Calculated properties

Compound; Space group; Method; Result
HoRh2B2C; I4/mmm, No. 139; r2SCAN meta-GGA; "electrical resistivity along the a axis at 300 K 18 micro-ohm cm; ρc(300 K) 22 micro-ohm cm"
Sc2HfAl9; P4/mmm, No. 123; PBEsol + spin-orbit coupling; "electrical resistivity along the a axis at 300 K 9.5 micro-ohm cm; ρc(300 K) 9.8 micro-ohm cm"
Ti3ZnO; Cmcm, No. 63; r2SCAN meta-GGA; "electrical resistivity along the a axis at 300 K 23 micro-ohm cm; resistivity ρb at T = 300 K 110 micro-ohm cm; ρc(300 K) 73 micro-ohm cm"
FeAl6; Cmcm, No. 63; r2SCAN meta-GGA; "electrical resistivity along the a axis at 300 K 120 micro-ohm cm; resistivity ρb at T = 300 K 26 micro-ohm cm; ρc(300 K) 38 micro-ohm cm"